Simulation summary

Bi5As11O23 in P1 / r²SCAN+rVV10 / volume 15.5 Å³ per atom
Hf<sub>2</sub>Sc<sub>2</sub>CuN<sub>5</sub> in R-3m, #166 / r2SCAN / bulk modulus 209 GPa
Cs2LiAlAsP in Cmce / r²SCAN+rVV10 / shear modulus 20 GPa / Young's modulus 47 GPa
NaCu2GeSe4 in I-42m / r²SCAN+rVV10 (remark: the magnetic order is undecided) / largest atomic moment 0.21 μB / magnetisation 0.06 T / size of the spin polarisation at Fermi level 50 %
Ba2LaAlO5 in Pbcm / HSE06 / formation energy -3.10 eV per atom
Ta<sub>2</sub>Cs<sub>3</sub>As<sub>4</sub>O<sub>12</sub>I in R-3, #148 / r2SCAN / magnetic moment 0.00 μB per atom
TaO<sub>2</sub>F in P4/mmm, #123 / r2SCAN / mean surface energy of the equilibrium shape 0.58 J/m² / share of the equilibrium shape on its main form of face 81 % / flatness of the equilibrium shape 1 / sphericity of the equilibrium shape 0.76 / formation energy of a 5 nm particle -3.166 eV per atom
cadmoindite (In<sub>2</sub>CdS<sub>4</sub>) / a learned potential, on slabs that it relaxed and DFT didn't / mean surface energy of the equilibrium shape, from slabs that a learned potential relaxed and DFT didn't 0.70 J/m² / share of the equilibrium shape on its main form of face, from slabs that a learned potential relaxed and DFT didn't 59 % / flatness of the equilibrium shape, from slabs that a learned potential relaxed and DFT didn't 1 / elongation of the equilibrium shape, from slabs that a learned potential relaxed and DFT didn't 1 / sphericity of the equilibrium shape, from slabs that a learned potential relaxed and DFT didn't 0.97